Simulation summary

Q: What does HSE give for the Ca-Y-Zn compound CaYZn4 (Immm)?
A: The computed band-gap energy is 0.00 eV.

Task: estimate the HISS result for MnCuIn2 (P4/mmm) (remark: doubtful: it relaxed to a cell whose proportions differ from the given one's by over 8%).
Answer: computed band-gap energy 0.00 eV

Task: estimate the GGA-PBEsol result for Ga4N2PSb (Amm2).
Answer: computed band-gap energy 0.00 eV

Task: estimate the HISS result for the (110) surface of ScHfCo2 (P4/mmm) (6.6 Å film).
Answer: computed band-gap energy 0.00 eV

Task: estimate the GGA-PBEsol result for a (010)-oriented surface of BaCuBiTe3 (barium copper bismuth telluride) (P21/m) (8.8 Å film).
Answer: computed band-gap energy 1.10 eV

Task: estimate the HSE result for the (100) surface of Ni2AuCu (I-4m2) (7.3 Å film).
Answer: computed band-gap energy 0.00 eV

Task: estimate the mBEEF result for a film, in (110) orientation, of TaNbSi (tantalum niobium silicide) (about 9 Å thick ({112} on the underlying tetragonal axes), with W for the outermost Ta).
Answer: computed band-gap energy 0.00 eV

Q: What does HSE give for a (10-10)-oriented surface of Th-Pt-Al compound ThPtAl (P-62m) (18.7 Å film)?
A: The computed band-gap energy is 0.00 eV.

Task: estimate the r²SCAN+D3(BJ)-ATM result for Hf2CN4 (P-3m1).
Answer: computed band-gap energy 2.82 eV

Q: What does HSE give for a film, in (100) orientation, of Rh-Co-Pt compound Rh6CoPt2 (about 11 Å thick (on the ordered crystal's own axes), with Ru for the outermost Rh)?
A: The computed band-gap energy is 0.00 eV.

Task: estimate the HSE result for a (100)-oriented surface of BaPdSi3 (barium palladium silicide) (I4mm) (4.4 Å film).
Answer: computed band-gap energy 0.00 eV

Task: estimate the HSE result for the Ti-Cu-Al compound Ti2Cu3Al (P63/mmc).
Answer: computed band-gap energy 0.00 eV

Task: estimate the r²SCAN result for Ni4BC (I422).
Answer: computed band-gap energy 0.00 eV

Q: What does r²SCAN give for Ce4N2Se3 (C2/c)?
A: The computed band-gap energy is 0.00 eV.

Task: estimate the mBEEF result for the Y-Ni-Cu compound YNi2Cu4 (I4/mmm).
Answer: computed band-gap energy 0.00 eV

Task: estimate the GAM result for Cu4ZnHgSn2Se6Te2 (Cm).
Answer: computed band-gap energy 0.00 eV

Task: estimate the PBE0-1/3 result for K2Li4SbAs (Pmm2).
Answer: computed band-gap energy 2.34 eV

Q: What does r²SCAN give for a (110)-oriented surface of W-Mo-Cr compound WMo2Cr (P4mm) (4.3 Å film)?
A: The computed band-gap energy is 0.00 eV.

Task: estimate the HSE result for Sc2Sb (scandium antimonide) (P4/nmm).
Answer: computed band-gap energy 0.00 eV

Q: What does r²SCAN give for the (10-10) surface of Sc4Zn3Si (R-3m) (5.4 Å film)?
A: The computed band-gap energy is 0.00 eV.

Q: What does HSE03 give for the (100) surface of α-TeO2 (P41212) (9.7 Å film)?
A: The computed band-gap energy is 3.80 eV.
As measured, bulk TeO2 (α, P41212) has an optical gap of 3.75 eV.

Q: What does vdW-DF-cx give for YSc2N3 (yttrium scandium nitride) (P4/nmm)?
A: The computed band-gap energy is 0.00 eV.

Q: What does r²SCAN give for a film, in (100) orientation, of Ti-Ga-Al compound Ti3GaAl2 (about 8 Å thick ({112} on the underlying tetragonal axes), with Sn for the outermost Al)?
A: The computed band-gap energy is 0.00 eV.

Task: estimate the r²SCAN result for the (001) surface of LaRhIn2 (Cmcm) (4.0 Å film).
Answer: computed band-gap energy 0.00 eV